PBEsol run on cubic ScF3, neutral H interstitial (H_{i}), scandium-rich, 32 atoms/cell finished: formation energy = 2.32 eV
PBEsol run on SnSi4C5 in R3m, neutral Sn-on-Si antisite (site 1 of 4), 40-atom cell, from the pure elements finished: formation energy = 2.45 eV
MACE-MPA-0 (machine-learned potential) run on SnBr2 (tin bromide) in Pnma, neutral Sn vacancy (V_{Sn}), bromine-rich, 24 atoms/cell (remark: doubtful: it includes the strain energy of another functional's geometry) finished: formation energy = -0.39 eV
PBE run on GaAl5N6 (gallium aluminum nitride) in Cm, neutral H interstitial (H_{i}), 36-atom supercell, referenced to the pure elements finished: formation energy = 3.23 eV
PBE+D3 run on Bi3Sb3Se4Te5 in P1, neutral interstitial Se (Se_{i}), 30-atom supercell, referenced to the pure elements (remark: doubtful: it includes the strain energy of another functional's geometry) finished: formation energy = 0.76 eV
PBE+D3(BJ) run on SnPtS4 (tin platinum sulfide) in P2/m, neutral S vacancy (V_{S}) (next to 1 Pt and 2 Sn), 24-atom supercell, referenced to the pure elements finished: formation energy = 1.86 eV
RPBE run on ilmenite-type MnNiO3, neutral Ni vacancy (V_{Ni}), 40-atom supercell, referenced to the pure elements (remark: doubtful: it includes the strain energy of another functional's geometry) finished: formation energy = 1.84 eV
PBE run on orthorhombic MgSiN2 in Pna21, neutral N vacancy (site 1 of 2), 32-atom cell, from the pure elements finished: formation energy = 5.26 eV